compound & symmetry & system & theory & remark & result \\
\hline
anatase TiO2 & - & titanium–oxygen divacancy (VTi–VO), charge -1, spin 1/2, about Cs symmetry, nucleus: O with 3 Ti at 1.94 to 1.98 Å, 2.65 Å from the atom with the most spin, mean of 2 alike & DFT-HSE06 & this charge is never the stable one & ¹⁷O A_iso -10.7 MHz; anisotropic part b of the ¹⁷O hyperfine interaction (A∥ = a_iso + 2b) -6.91 MHz; ¹⁷O quadrupole coupling constant -1.21 MHz; quadrupolar asymmetry parameter ηQ 0.40; site spin magnetisation (Voronoi-cell integration) 0.039 electrons; site-projected net spin of s character (PAW sphere) 0.002 electrons \\
HfSiO4 & I41/amd, tetragonal & silicon–oxygen divacancy (VSi–VO), charge -3, spin 1/2, about Cs symmetry, nucleus: O with 1 Si at 1.60 Å and 2 Hf at 2.11 to 2.25 Å, 5.74 Å from the atom with the most spin & r²SCAN on HSE06 geometries & in a test radical the isotropic part was over 25% off the all-electron value & ¹⁷O A_iso -15.2 MHz; anisotropic part b of the ¹⁷O hyperfine interaction (A∥ = a_iso + 2b) -1.10 MHz \\
α-quartz SiO2 & P3221, trigonal & S-on-O substitution (SO), charge +1, spin 1/2, about C1 symmetry, nucleus: O with 2 Si at 1.62 Å, 2.93 Å from the atom with the most spin & PBEsol on HSE06 geometries & - & ¹⁷O A_iso -8.67 MHz; anisotropic part b of the ¹⁷O hyperfine interaction (A∥ = a_iso + 2b) -5.54 MHz; ¹⁷O quadrupole coupling constant -4.89 MHz; site spin magnetisation (Voronoi-cell integration) 0.035 electrons \\
alpha-Al2O3 & - & Fe-on-Al substitution (FeAl), charge -1, spin 2, about C1 symmetry, nucleus: O with 3 Al at 1.80 to 1.91 Å and 1 Fe at 2.01 Å, 2.01 Å from the atom with the most spin & r²SCAN on HSE06 geometries & in a test radical the isotropic part was over 25% off the all-electron value & ¹⁷O A_iso -10.7 MHz; anisotropic part b of the ¹⁷O hyperfine interaction (A∥ = a_iso + 2b) -2.19 MHz \\
hexagonal La2O3 & P-3m1 & vacancy of O, charge -1, spin 1/2, on the O site with 6 La at a mean 2.73 Å, about C3v symmetry, nucleus: O with 4 La at 2.31 to 2.42 Å, 2.42 Å from the atom with the most spin, mean of 3 alike & DFT-HSE06 & this charge is never the stable one; the defect's images may have set the spin's place & ¹⁷O A_iso -2.33 MHz; anisotropic part b of the ¹⁷O hyperfine interaction (A∥ = a_iso + 2b) -3.48 MHz; ¹⁷O quadrupole coupling constant 1.07 MHz; quadrupolar asymmetry parameter ηQ 0.57; site spin magnetisation (Voronoi-cell integration) 0.070 electrons; net p-electron spin within the atom's projector augmented-wave sphere 0.013 electrons \\
wurtzite ZnO & P63mc & N on O's site next to a vacancy of Zn, charge +1, spin 1, about C1 symmetry, nucleus: O with 4 Zn at 1.93 to 1.99 Å, 3.38 Å from the atom with the most spin & DFT-HSE06 & - & ¹⁷O A_iso -3.21 MHz; anisotropic part b of the ¹⁷O hyperfine interaction (A∥ = a_iso + 2b) -1.22 MHz; ¹⁷O quadrupole coupling constant -0.67 MHz; quadrupolar asymmetry parameter ηQ 0.63; site spin magnetisation (Voronoi-cell integration) 0.013 electrons; site-projected net spin of s character (PAW sphere) 0.001 electrons \\
HfZrO4 & Pc, monoclinic & H–C defect pair (H_i–C_O), polar orthorhombic phase, Hf and Zr in alternate (001) planes, charge 0, spin 1/2, on the O site with 2 Hf and 1 Zr at a mean 2.11 Å, about C1 symmetry, nucleus: O with 2 Hf at 2.04 to 2.19 Å and 1 Zr at 2.14 Å, 2.63 Å from the atom with the most spin & DFT-HSE06 & this charge is never the stable one & ¹⁷O A_iso -20.9 MHz; anisotropic part b of the ¹⁷O hyperfine interaction (A∥ = a_iso + 2b) -8.58 MHz; ¹⁷O quadrupole coupling constant 1.45 MHz; quadrupolar asymmetry parameter ηQ 0.46; site spin magnetisation (Voronoi-cell integration) 0.052 electrons; site-projected net spin of s character (PAW sphere) 0.003 electrons \\
monoclinic HfO2 & - & Si–N defect pair (SiHf–NO), charge 0, spin 1/2, on the O site with 4 Hf at a mean 2.20 Å, about C1 symmetry, nucleus: O with 3 Hf at 2.04 to 2.12 Å, 3.16 Å from the atom with the most spin & PBEsol on HSE06 geometries & this charge is never the stable one & ¹⁷O A_iso -1.91 MHz; anisotropic part b of the ¹⁷O hyperfine interaction (A∥ = a_iso + 2b) -2.54 MHz; ¹⁷O quadrupole coupling constant -0.58 MHz; site spin magnetisation (Voronoi-cell integration) 0.017 electrons \\
bixbyite In2O3 & Ia-3 & Ru on In's site, charge +2, spin 3/2, on the In site with 6 O at a mean 2.18 Å, about S6 symmetry, nucleus: O with 4 In at 2.11 to 2.25 Å, 4.01 Å from the atom with the most spin, mean of 6 alike & DD-PBE0 on HSE06 geometries & - & ¹⁷O A_iso -0.59 MHz; anisotropic part b of the ¹⁷O hyperfine interaction (A∥ = a_iso + 2b) -0.34 MHz; ¹⁷O quadrupole coupling constant 1.73 MHz; site spin magnetisation (Voronoi-cell integration) 0.004 electrons \\
monoclinic ZrO2 & P21/c, monoclinic & Ti-on-Zr substitution (TiZr), charge -2, spin 1, about C1 symmetry, nucleus: O with 3 Zr at 2.11 to 2.20 Å and 1 Ti at 2.26 Å, 2.26 Å from the atom with the most spin & PBEsol on HSE06 geometries & - & ¹⁷O A_iso 2.35 MHz; anisotropic part b of the ¹⁷O hyperfine interaction (A∥ = a_iso + 2b) -1.19 MHz; ¹⁷O quadrupole coupling constant -0.53 MHz; site spin magnetisation (Voronoi-cell integration) 0.039 electrons \\
rutile SnO2 & P42/mnm, tetragonal & vacancy–N defect pair (VO–NO), charge +2, spin 1/2, about C2v symmetry, nucleus: O with 3 Sn at 1.96 to 2.06 Å, 3.32 Å from the atom with the most spin, mean of 2 alike & DFT-HSE06 & - & ¹⁷O A_iso 0.82 MHz; anisotropic part b of the ¹⁷O hyperfine interaction (A∥ = a_iso + 2b) 0.10 MHz; ¹⁷O quadrupole coupling constant 6.43 MHz; quadrupolar asymmetry parameter ηQ 0.13; site spin magnetisation (Voronoi-cell integration) -0.002 electrons; net p-electron spin within the atom's projector augmented-wave sphere -0.001 electrons \\
α-quartz GeO2 & P3121 & vacancy of O next to a vacancy of O, charge -1, spin 1/2, about C2 symmetry, nucleus: O with 2 Ge at 1.73 to 1.75 Å, 6.28 Å from the atom with the most spin, mean of 2 alike & DFT-HSE06 & - & ¹⁷O A_iso -4.58 MHz; anisotropic part b of the ¹⁷O hyperfine interaction (A∥ = a_iso + 2b) -0.47 MHz; ¹⁷O quadrupole coupling constant -7.66 MHz; quadrupolar asymmetry parameter ηQ 0.58; site spin magnetisation (Voronoi-cell integration) 0.003 electrons; net p-electron spin within the atom's projector augmented-wave sphere 0.002 electrons \\
beta-Ga2O3 & C2/m, monoclinic & N-on-O substitution (NO), charge +2, spin 1/2, on the O site with 3 Ga at a mean 1.91 Å, about C1 symmetry, nucleus: O with 3 Ga at 1.83 to 1.95 Å, 2.65 Å from the atom with the most spin & PBEsol on HSE06 geometries & - & ¹⁷O A_iso -4.73 MHz; anisotropic part b of the ¹⁷O hyperfine interaction (A∥ = a_iso + 2b) -4.62 MHz; ¹⁷O quadrupole coupling constant 4.97 MHz; site spin magnetisation (Voronoi-cell integration) 0.028 electrons \\
InGaZnO4 & P2/m, monoclinic & O–Hf defect pair (O_i–Hf_In), Ga and Zn ordered in rows, charge 0, spin 1/2, on the In site with 6 O at a mean 2.19 Å, about Cs symmetry, nucleus: O with 1 O at 2.02 Å, 1 Zn at 2.07 Å, 1 Hf at 2.08 Å and 1 In at 2.08 Å, part of the defect and with the most spin, mean of 2 alike & DFT-HSE06 & this charge is never the stable one & ¹⁷O A_iso -64.6 MHz; anisotropic part b of the ¹⁷O hyperfine interaction (A∥ = a_iso + 2b) -81.9 MHz; ¹⁷O quadrupole coupling constant -5.46 MHz; quadrupolar asymmetry parameter ηQ 0.33; site spin magnetisation (Voronoi-cell integration) 0.488 electrons; site-projected net spin of s character (PAW sphere) 0.011 electrons \\
sinoite (Si2N2O) & - & vacancy–O defect pair (VSi–ON), charge 0, spin 1/2, about C1 symmetry, nucleus: O with 2 Si at 1.62 to 1.64 Å, 2.73 Å from the atom with the most spin & DD-PBE0 on HSE06 geometries & - & ¹⁷O A_iso -14.5 MHz; anisotropic part b of the ¹⁷O hyperfine interaction (A∥ = a_iso + 2b) -2.34 MHz; ¹⁷O quadrupole coupling constant -5.64 MHz; site spin magnetisation (Voronoi-cell integration) 0.013 electrons \\
MgO & - & oxygen–magnesium divacancy (VO–VMg), charge -1, spin 1/2, about C4v symmetry, nucleus: O with 6 Mg at 2.09 to 2.13 Å, 3.66 Å from the atom with the most spin, mean of 4 alike & DFT-HSE06 & - & ¹⁷O A_iso -16.6 MHz; anisotropic part b of the ¹⁷O hyperfine interaction (A∥ = a_iso + 2b) -2.76 MHz; ¹⁷O quadrupole coupling constant -0.57 MHz; quadrupolar asymmetry parameter ηQ 0.80; site spin magnetisation (Voronoi-cell integration) 0.018 electrons; site-projected net spin of s character (PAW sphere) 0.002 electrons \\
zircon (ZrSiO4) & - & Zr vacancy (VZr), charge +1, spin 1/2, about C1 symmetry, nucleus: O with 1 Si at 1.63 Å and 2 Zr at 2.11 to 2.32 Å, 2.77 Å from the atom with the most spin & DD-PBE0 on HSE06 geometries & the state is in doubt & ¹⁷O A_iso -5.70 MHz; anisotropic part b of the ¹⁷O hyperfine interaction (A∥ = a_iso + 2b) -5.08 MHz; site spin magnetisation (Voronoi-cell integration) 0.026 electrons \\
4H-SiC & P63mc & B on C's site next to interstitial O, 4H polytype, charge +2, spin 1/2, on the quasi-cubic site of C, about Cs symmetry, nucleus: O with 1 B at 1.32 Å and 2 Si at 1.80 to 1.83 Å, part of the defect, 1.32 Å from the atom with the most spin & DD-PBE0 on HSE06 geometries & - & ¹⁷O A_iso -11.1 MHz; anisotropic part b of the ¹⁷O hyperfine interaction (A∥ = a_iso + 2b) -21.5 MHz; ¹⁷O quadrupole coupling constant 5.96 MHz; site spin magnetisation (Voronoi-cell integration) 0.116 electrons \\
InP & - & O-on-P substitution (OP), charge 0, spin 1/2, about Td symmetry, nucleus: O with 4 In at 2.30 to 2.32 Å, part of the defect and with the most spin & r²SCAN on HSE06 geometries & in a test radical the isotropic part was over 25% off the all-electron value & ¹⁷O A_iso -318 MHz; anisotropic part b of the ¹⁷O hyperfine interaction (A∥ = a_iso + 2b) 0.00 MHz \\